Computed values

rVV10 predicts that a Cr-for-Mo substitution (site 2 of 2) in orthorhombic Mo$_{3}$WS$_{8}$ [Imm2, No. 44] (on 1 of 6 sublattice sites) has a unit cell dimension a of 3.201 Å, a lattice parameter b of 24.81 Å, a c-axis lattice parameter of 5.545 Å, a mean distance between the dopant and its 6 nearest neighbours of 2.357 Å and a change in average atomic volume of -1.104 %.
GGA-PBEsol predicts that C substituting for N in Mg4HfN4 [P-43m] (1 in 16) has a unit cell dimension a of 4.902 Å, a mean distance between the dopant and its 5 nearest neighbours of 2.215 Å and a change in average atomic volume of 1.061 %.
GGA-PBEsol predicts that a Zn-for-Cu substitution in L12 Au$_{3}$Cu (on 1 of 8 sublattice sites) has a unit cell dimension a of 3.980 Å, a mean distance between the dopant and its 12 nearest neighbours of 2.825 Å and a change in average atomic volume of 0.458 %.
GGA-PBE gives a (11-20) film of Ag (about 7 Å thick) a unit cell dimension a of 4.785 Å, a lattice parameter b of 5.091 Å, an average nearest-neighbor distance ⟨d$_{NN}$⟩ of 2.835 Å and a z$_{max}$ − z$_{min}$ of the atomic positions of 5.647 Å.
GGA-PBEsol gives a (10-10) film of SnCu (approximately 7 Å thick) a unit cell dimension a of 4.120 Å, a lattice parameter b of 4.981 Å, an average nearest-neighbor distance ⟨d$_{NN}$⟩ of 2.541 Å and a z$_{max}$ − z$_{min}$ of the atomic positions of 5.459 Å.
r²SCAN predicts that orthorhombic NbMoC$_{2}$ [Pmm2, No. 25] has a unit cell dimension a of 2.846 Å, a lattice parameter b of 2.984 Å and a c-axis lattice parameter of 5.162 Å.
r²SCAN predicts that a Hg-for-Al substitution (site 1 of 4) in monoclinic Ti$_{2}$NbAl$_{9}$ [C2/m, No. 12] (on 1 of 18 sublattice sites) has a unit cell dimension a of 13.89 Å, a lattice parameter b of 5.439 Å, a c-axis lattice parameter of 5.099 Å, a mean distance between the dopant and its 12 nearest neighbours of 2.875 Å and a change in average atomic volume of 1.943 %.
GGA-PBE gives monoclinic Sc$_{7}$InN$_{8}$ [C2/m, No. 12] a unit cell dimension a of 10.62 Å, a lattice parameter b of 3.212 Å and a c-axis lattice parameter of 11.12 Å.